{"formula": "a shorted capacitor of polar (Pca21) Hf0.5Zr0.5O2 (001) between W(110) electrodes", "case": "8 cation planes thick, ordered alloy, bcc W strained to fit the film, abrupt single-domain model, polarization counted from cubic fluorite, with Nb in place of the metal of the electrode's first plane at its top interface, polarized toward the top interface, at the interface that the polarization points away from", "xc": "r2SCAN+rVV10", "remark": "not checked against measurements", "areal density of contacts from the film's O to the electrode's W [per nm²]": 18.9, "shortest length of contacts from the film's O to the electrode's W [Å]": 2.07, "mean length of contacts from the film's O to the electrode's W [Å]": 2.18, "areal density of contacts from the film's Zr to the electrode's W [per nm²]": 13.9, "shortest length of contacts from the film's Zr to the electrode's W [Å]": 2.93, "mean length of contacts from the film's Zr to the electrode's W [Å]": 3.40}